Simulation summary

With LDA, we obtain for w-Al0.83Sc0.17N:Gd with Gd at 8.33% of cation sites (stress-free, one quasi-random Al36Sc8Gd4N48 cell, uniform polarization reversal through the layered hexagonal structure) (remark: the same calculation in r2SCAN+rVV10 missed its lab check; real films switch at far lower fields) an intrinsic coercive field from max. dE/dP along the path, forward switching of 17.0 MV/cm and an intrinsic coercive field from the maximum slope of the switching path, backward of 17.2 MV/cm.

Calculations on a 180° domain wall on the (010) plane of Pca2_1 Zr0.929Si0.071O2 (with the tetragonal pattern reversed and the polar layers in register, which is locally Pbca, one random arrangement of 168 sites) with r²SCAN on r²SCAN+rVV10 geometries (remark: not checked against measurements) yield a domain wall energy per unit area of 56 mJ/m².

Calculations on an isolated pair of neutral Nb and Hf atoms (lowest electronic state found, spin-unrestricted) with scalar-relativistic r²SCAN (remark: spin-contaminated, so the true ground state's may differ) yield a net number of unpaired spins at a separation of 1.8 Å of 1.

Calculations on the recoil ejection of O from the surface of initially bare TiN(100), then modified (N replaced by O: 2.8 per nm²) (kick along the outward normal to the O atom, which has 5 O-Ti bonds to the surface and lies 0.14 Å below the highest atom, 0.71 nm² cell at 0 K) with r²SCAN molecular dynamics (remark: not checked against measurements; from the kinematics of one elastic head-on hit from behind, so not a sputtering threshold) yield a minimum He ion energy needed to transfer the threshold recoil energy of 14.1 eV, a minimum Ne ion energy needed to transfer the threshold recoil energy of 9.17 eV, a minimum Ar ion energy needed to transfer the threshold recoil energy of 11.1 eV, a minimum Kr ion energy needed to transfer the threshold recoil energy of 16.8 eV, a minimum Xe ion energy needed to transfer the threshold recoil energy of 23.4 eV and a min. e-beam energy for threshold recoil of 62.2 keV.

With r²SCAN+rVV10, we obtain for a vacuum-separated ZrO2 (011) slab containing 8 cation layers and constructed from the monoclinic structure (space group P21/c) (with 1 × (O replaced by 2 F) on each face per 38 Å² cell) (remark: not checked against measurements; the k-mesh can miss a band edge) an electron affinity measured from the bulk EC to the mean of the two surface vacuum levels of 4.07 eV.

With r²SCAN ΔSCF on r²SCAN+rVV10 geometries, we obtain for a surface Mg atom (bonded to 5 O, and to Cl of the adsorbate; 0.1 Å above the adsorbate-free surface's top heavy atom; one of 4 alike) beside intact adsorbed TiCl4 on clean MgO(100) (coverage 0.71 per nm²) (remark: its lab check passed, but had no case like this; its calibration, in a metal, may not carry over; a bond of the surface opens) a binding energy Eb of the magnesium 2p3/2 level with respect to the vacuum level of the surface without adsorbates (calibrated to one measured line) of 54.03 eV.

Calculations on polar orthorhombic HfO2 (space group 29) with cation-site Ba at 3.12% and compensating O vacancies on 1.56% of the O sublattice ((111) film at -1% biaxial strain, one quasi-random Hf31BaO63 cell, uniform polarization reversal through the tetragonal structure) with LDA (remark: the same calculation in r2SCAN+rVV10 missed its lab check; real films switch at far lower fields) yield an intrinsic coercive field from max. dE/dP along the path, forward switching of 15.3 MV/cm and an intrinsic coercive field from the maximum slope of the switching path, backward of 8.4 MV/cm.

Calculations on surface V_Si on HfSi(110) (FeB prototype, Hf/Si termination) (ideal cut) with PBEsol + transition-state theory with r²SCAN vibrations (remark: the same calculation in r2SCAN missed its lab check on pure metals' adatoms; a lower path may exist; another, rearranged cut of this plane is lower; this ideal face wouldn't be stable in equilibrium) yield a log10 of the in-plane defect diffusivity perpendicular to [001] in cm²/s at 300 °C of -22.6, a log10 of the mass-transfer surface diffusivity δs·Ds in cm^3/s across [001] at 100 °C, stoichiometric composition of -71.6, a log10 of the mass-transfer surface diffusivity δs·Ds in cm^3/s across [001] at 300 °C, stoichiometric composition of -49.3 and a log10 of the mass-transfer surface diffusivity δs·Ds in cm^3/s across [001] at 400 °C, stoichiometric composition of -43.1.